Computed values

With PBE+D3(BJ), we obtain for Ga1 In3 S4 in P3m1 a heat of formation of -0.62 eV/atom.
With r2SCAN+rVV10, we obtain for C1 In2 Te1 in R3m an electronic density of states near the Fermi level (within about 0.2 eV) of 0.011 states/eV per atom.
Calculations on Cu2 Ru1 Ta1 in P4/mmm with PBE yield a lowest zone-centre optic mode frequency (negative when imaginary) of 134.1 cm-1.
With LDA, we obtain for spinel CdCr2Se4 in Fd-3m a maximum local spin moment of 3.188 Bohr magnetons.
Calculations on Ag1 Al3 in Pm-3m with MACE-MPA-0 (machine-learned potential) yield a heat of formation of 0.04 eV/atom.
With PBEsol+U, we obtain for MnGeO4 in Cmmm (+2% biaxial strain in the (001) plane) a maximum local spin moment of 2.935 Bohr magnetons.
Calculations on H2Mg2SiO5 in Imm2 with r2SCAN yield a reciprocal of the direction-averaged inverse hole effective mass of 6.673 m₀.
With PBEsol, we obtain for Mo1 O12 W3 in P4 (-3% biaxial strain in the (100) plane, other dimensions held) (remark: without LO-TO splitting) an ω_max(Γ) of 1075 cm-1.